DFT results

When Hf3Zr2VN6 (P3m1) is calculated with SOGGA11, the formation energy from the elements is -1.61 eV atom⁻¹.
We ran r2SCAN on ordered Mg0.75Hg0.25S0.75Se0.25 (Amm2, #38) and found that its formation energy from the elements is -1.24 eV atom⁻¹.
We ran LAK on MgNi2 (Fd-3m) (remark: doubtful: it includes the strain energy of another functional's geometry) and found that its formation energy from the elements is -0.06 eV atom⁻¹. In the lab, MgNi2 (P63/mmc) shows a formation enthalpy of -13.5 kcal/mol (298 K).
When ordered Cd0.25Mg0.75Te (Pmm2, #25) is calculated with LDA, the formation energy from the elements is -0.72 eV atom⁻¹.
When InGa3PAs2Sb (P1) is calculated with LDA (remark: doubtful: it includes the strain energy of another functional's geometry), the formation energy from the elements is -0.23 eV atom⁻¹.
We ran PET-MAD-S 1.6 (machine-learned potential) on Ba4AsSe3 (Pm-3m, #221) and found that its formation energy from the elements is -2.05 eV atom⁻¹.
We ran GAM on Y2ScInAs4 (I-4m2, #119) (remark: doubtful: it includes the strain energy of another functional's geometry) and found that its formation energy from the elements is -0.48 eV atom⁻¹.
When Sn2Hg3Se2Te3 (C2/m, #12) is calculated with r2SCAN, the formation energy from the elements is -0.18 eV atom⁻¹.
We ran PET-MAD-S 1.6 (machine-learned potential) on AgAl3 (P63/mmc, #194) and found that its formation energy from the elements is 0.20 eV atom⁻¹.
When CuBiO2 (Pma2) is calculated with r2SCAN, the formation energy from the elements is -0.77 eV atom⁻¹.
When Cd3Sn3S4Se2 (C2/m, #12) is calculated with r2SCAN, the formation energy from the elements is -0.53 eV atom⁻¹.
We ran MS1 on MgTl2P2 (P63/mmc, #194) and found that its formation energy from the elements is -0.04 eV atom⁻¹.
We ran HSE06 on Mg6CuGa2 (P-62m, #189) and found that its formation energy from the elements is -0.12 eV atom⁻¹.
We ran HSE06 on NbV2Sb (Ama2) and found that its formation energy from the elements is -0.34 eV atom⁻¹.
We ran PBEsol on LaCr2AlO6 (R3, #146) (remark: not the ground state) and found that its formation energy from the elements is -2.55 eV atom⁻¹.
When CoAu5Ga2Bi2 (P3m1, #156) is calculated with PET-OMat-S (machine-learned potential), the formation energy from the elements is 0.03 eV atom⁻¹.
We ran BEEF-vdW on Co3PdGe4 (C2/m, #12) (remark: doubtful: it includes the strain energy of another functional's geometry) and found that its formation energy from the elements is -0.14 eV atom⁻¹.
We ran SCAN on Mn3Sn2Se2 (R-3m, #166) (remark: doubtful: it relaxed to a cell whose proportions differ from the given one's by over 8%) and found that its formation energy from the elements is -0.27 eV atom⁻¹.
When MgIn2Se2Te2 (C2, #5) is calculated with SevenNet-0 (machine-learned potential), the formation energy from the elements is -0.64 eV atom⁻¹.
We ran HSE06 on TiNbSb (I4mm, #107) and found that its formation energy from the elements is -0.43 eV atom⁻¹.
When ordered Cd0.75Zn0.25Se0.75Te0.25 (Pm, #6) is calculated with MACE-MPA-0 (machine-learned potential), the formation energy from the elements is -0.61 eV atom⁻¹.
We ran SevenNet-0 (machine-learned potential) on Co2Al3 (P-3m1, #164) and found that its formation energy from the elements is -0.56 eV atom⁻¹.
When Sn4GaS8 (F-43m, #216) is calculated with optB86b-vdW (remark: doubtful: it includes the strain energy of another functional's geometry), the formation energy from the elements is -0.52 eV atom⁻¹.
We ran PBEsol on Co2Rh4Ni5 (P-1, #2) and found that its formation energy from the elements is 0.05 eV atom⁻¹.
We ran PBEsol on Pb2CaNP (P4/mmm, #123) and found that its formation energy from the elements is 0.01 eV atom⁻¹.
We ran r2SCAN on Ca4HgPb2 (R-3m, #166) and found that its formation energy from the elements is -0.70 eV atom⁻¹.
When Hf2IrGe2 (P4/mbm, #127) is calculated with rSCAN (remark: doubtful: it includes the strain energy of another functional's geometry), the formation energy from the elements is -0.80 eV atom⁻¹.
When Mg2AgCl5 (Cmcm, #63) is calculated with r2SCAN+D3(BJ), the formation energy from the elements is -1.75 eV atom⁻¹.
When Nb2CrMn3Ir6 (C2/m, #12) is calculated with PET-OMat-S (machine-learned potential), the formation energy from the elements is -0.36 eV atom⁻¹.
We ran rVV10 on BaIn2 (Imma, #74) (remark: doubtful: it includes the strain energy of another functional's geometry) and found that its formation energy from the elements is -0.50 eV atom⁻¹.
When MgSnCl6 (P312) is calculated with WC, the formation energy from the elements is -1.26 eV atom⁻¹.
We ran SevenNet-0 (machine-learned potential) on K2SrPbSi2O7 (P3, #143) and found that its formation energy from the elements is -2.37 eV atom⁻¹.